When Li5FePd6 [Immm, no. 71] is calculated with DFT-r2SCAN, the ρ is 7.69 g/cm³, the energy relative to competing phases is 5 meV atom⁻¹, the cohesion energy is 3.47 eV per atom and the N(EF) is 0.31 per eV per atom. When Hf3ZrN4 [P-6m2, no. 187] is calculated with DFT-r2SCAN, the surface energy weighted by Wulff facet area fractions is 2.20 J/m^2, the flatness of the equilibrium crystal habit is 1, the elongation of the Wulff polyhedron is 1.24, the equilibrium morphology sphericity is 0.94 and the ΔEf (5 nm particle) is -1.736 eV per atom. We ran DFT-r2SCAN on a (001) slab of Zn16Ti7SnO32 [C2/m, no. 12] and found that its E_surf is 1.2 J/m^2. When a (100) slab of AgAuS2 [C2/m, no. 12] is calculated with DFT-r2SCAN, the IP is 6.0 eV. When layered perovskite cesium antimony bromide (face: (0 0 1)) is calculated with DFT-r2SCAN, the Wulff area fraction of the main facet family is 46 %, the flatness of the equilibrium crystal habit is 1.4, the elongation of the Wulff polyhedron is 1, the ΔEf (5 nm particle) is -1.322 eV per atom and the area fraction of {001} facets in the Wulff shape is 36.8 %. When half-Heusler LiMgAs is calculated with DFT-HSE06, the magnetic moment per atom is 0.0 μ_B/atom. When the (023) surface of Sc3PN [Cmcm] is calculated with DFT-r2SCAN, the E_surf is 1.5 J/m^2. We ran r2SCAN, harmonic on BaAg6Ga2 [P4/mmm, no. 123] and found that its min. optical phonon freq. at Γ (DFT-r2SCAN, neg. if imag.) is -22 1/cm, its highest zone-centre mode frequency from r²SCAN, neglecting LO–TO splitting is 173 1/cm, its lowest cell-doubling phonon frequency (r2SCAN, negative if imaginary) is -32 1/cm, its max. imag. phonon freq. (r2SCAN, listed as negative, 0 if none) is -32 1/cm and its highest phonon frequency calculated with r2SCAN is 189 1/cm. We ran DFT-HSE06 on lithium tungsten oxide(IV) and found that its computed minimum direct energy gap is 5.34 eV. When HfSnO4 [P2/c, no. 13] is calculated with DD-RSH-CAM with spin-orbit coupling, the computed energy band gap is 6.4 eV. When a (0001) slab of hexagonal rhenium diboride is calculated with DFT-r2SCAN, the ΔE_ads of undissociated CH4 at the r²SCAN level is -0.08 eV. We ran r2SCANh on Cu8SnGe7O8N8 [Cm] and found that its magnetic moment per atom is 0.0 μ_B/atom. We ran DD-RSH-CAM with spin-orbit coupling on AgGaTeS [Cc] and found that its computed energy band gap is 1.9 eV. When Nb4W5 [I4/mmm, no. 139] (slab: large) is calculated with DFT-r2SCAN, the adsorption energy of H2O calculated with the r²SCAN functional is -0.76 eV, the adsorption energy of NH3 calculated with the r²SCAN functional is -1.08 eV and the ΔEad(H2O) − ΔEad(NH3) from DFT with r²SCAN is 0.324 eV. We ran DFT-r2SCAN on a (20-1) slab of Sc4SnO [C2/c, no. 15] (remark: on (20−1), with the saddle 0.14 eV below the gas) and found that its energy barrier for dissociating gaseous H2 on the surface (r²SCAN) is 0 eV. When La2Au3Zn [Fmmm, no. 69] is calculated with DFT-r2SCAN, the magnetic moment per atom is 0.0 μ_B/atom.